KHfO3(001) slab in C2/c, monoclinic, d_slab = 8.3 Å
functional: HSE12s
computed VBM–CBM gap: 4.79 eV

CaPtPdGa2 in I-4m2, tetragonal, neutral Pd vacancy, 25-atom cell, chemical potentials of the pure elements
functional: r2SCAN meta-GGA
formation energy E_f: 1.25 eV

KNa2AsS4 in I-42m, tetragonal, neutral As vacancy, periodic cell with 32 atoms
functional: r2SCAN meta-GGA
total magnetization of the cell: 1 μ_B
maximum local spin moment: 0.144 μ_B

Sc5NO5 in C2/m, monoclinic
functional: DFT (PBEsol)
lowest q = 0 optical phonon frequency ν_opt (minus sign if imaginary): 188.0 cm⁻¹

Mn2Fe3Pd3Ni2 in P4mm, tetragonal
functional: DFT (PBEsol)
remark: not the ground state
computed VBM–CBM gap: 0.00 eV

tetragonal CsAgCl2(100) slab, d_slab = 12.4 Å
functional: mBEEF
valence band maximum below the vacuum level: 5.60 eV

ScCoCuIn in F-43m, (110) surface, 4.4 Å film
functional: DFT (PBEsol)
E_vac − E_F: 3.55 eV

LaAlWO6(11-20) slab in P312, trigonal, d_slab = 5.1 Å
functional: r²SCAN+D3(BJ)
electron affinity χ: 4.30 eV

FrNa2AsS4 in I-42m, tetragonal, P at the S position, 1 of 16 replaced
functional: mTASK
computed maximum bandgap in the neighbourhood of the Fermi energy: 1.994 eV
computed highest occupied to lowest unoccupied eigenvalue gap: 1.994 eV

Mg2ScTi3S8 in R-3m, rhombohedral, N at the S position (next to 1 Mg and 3 Ti), 1 of 16 replaced
functional: DFT-LDA
remark: doubtful: the average over energy may be far from the value at the Fermi level itself, and can even change the other way
D(E) averaged from about 0.4 eV below to about 0.4 eV above E_F: 0.625 states/eV per atom

ScZrTi2P2 in I4mm, tetragonal, neutral P vacancy (next to 4 Sc, 4 Ti and 1 Zr), 30-atom cell, chemical potentials of the pure elements
functional: DFT (PBEsol)
formation energy E_f: 4.90 eV

RuPtP, film with its surfaces parallel to the (110) planes, around 8 angstroms thick, outermost platinum swapped out for nickel
functional: HISS+SOC
computed VBM–CBM gap: 0.00 eV

Mg3Cu2Zn2P4 in P-3m1, trigonal, As at the P position (3-fold site), 1 of 12 replaced
functional: HSE06 hybrid DFT
D(E) averaged from about 0.4 eV below to about 0.4 eV above E_F: 0.018 states/eV per atom

In2AlSb3 in Cmc21, (010) surface, 9.1 Å film
functional: DFT (PBEsol)
E_surf: 0.41 J/m²

GeCu2O4 in C2/c, B substituting for Ge, 1 in 4
functional: PBEsol+DMFT
largest long-lived d-shell local moment in the paramagnetic state: 0.724 μ_B
largest instantaneous d-shell magnetic moment: 0.922 μ_B

LaRhNiP2(100) slab in P4/nmm, tetragonal, d_slab = 6.1 Å
functional: r2SCAN meta-GGA
mean NN distance: 2.418 Å
height difference between the highest and lowest nuclei in the film: 4.484 Å
minimum interatomic distance: 2.158 Å

Al5PAsSb3(010) slab in Imm2, orthorhombic, d_slab = 6.3 Å
functional: HSE12
valence band maximum below the vacuum level: 5.37 eV

Bi2Te2Se in C2/m, monoclinic
functional: GFN1-xTB (tight binding)
volume per atom: 28.4 Å³ per atom

KTe in P63/mmc, (11-20) surface, 8.3 Å film
functional: HSE06 hybrid DFT
mean NN distance: 3.117 Å
height difference between the highest and lowest nuclei in the film: 5.542 Å
minimum interatomic distance: 2.787 Å

Pd2Se3, neutral Pd-on-Se antisite (3-fold site) in a sheet, 20-atom cell
functional: HSE06 hybrid DFT
computed maximum bandgap in the neighbourhood of the Fermi energy: 0.922 eV
computed highest occupied to lowest unoccupied eigenvalue gap: 0.922 eV

Nb14ZnSn in P4/mmm, neutral Nb vacancy (site 5 of 5), 32-atom cell, from the pure elements
functional: r²SCAN+D3(BJ)-ATM
formation energy E_f: 2.55 eV

WRh3Al2(101) slab in P4/mmm, tetragonal, d_slab = 11.0 Å
functional: vdW-DF-cx
D(E) averaged from about 0.2 eV below to about 0.2 eV above E_F: 0.478 states/eV per atom

Tl4InBr5(100) slab in I4/m, tetragonal, d_slab = 5.2 Å
functional: r2SCAN meta-GGA
electron affinity χ: 2.69 eV

Ir5In2Sn5 in I4mm, tetragonal, neutral In on the Ir site (9-fold site), periodic cell with 36 atoms
functional: MS-B86bl
D(E) averaged from about 0.4 eV below to about 0.4 eV above E_F: 0.374 states/eV per atom

SrAlVO5 in C2/c, monoclinic, neutral O vacancy (4-fold site), 32-atom cell, chemical potentials of the pure elements
functional: r2SCAN meta-GGA
formation energy E_f: 5.58 eV

LaAuSi in P63mc, neutral Au-on-Si antisite, 24-atom cell, from the pure elements
functional: PET-OMAD-S (machine-learned potential)
formation energy E_f: 0.61 eV

WMoSSe3 in Pm, monoclinic, 2D slab, 2-layer slab
functional: PET-MAD-S 1.6+D3(BJ) (machine-learned potential)
energy of cleavage: 0.45 J/m²

LiCaGaN2(010) slab in P21/c, monoclinic, d_slab = 13.8 Å
functional: PBEsol+D3(BJ)
valence band maximum below the vacuum level: 3.98 eV

Hf4Co7Ge6 in Im-3m, Sb substituting for Co (6-fold site), 1 in 14
functional: PET-OMat-S (machine-learned potential)
energy of substitution: 3.86 eV

gamma′-Fe3PtN, C at the N position, 12.5% C substitution
functional: HSEsol
total magnetization of the cell: 74.51 μ_B
maximum local spin moment: 3.021 μ_B

NiSe4S2F2 in Cm
functional: rev-vdW-DF2
volume per atom: 20.4 Å³ per atom

In5Ga3TeSe7 in Pm
functional: HSE06+D3(BJ)
E_form: -0.57 eV atom⁻¹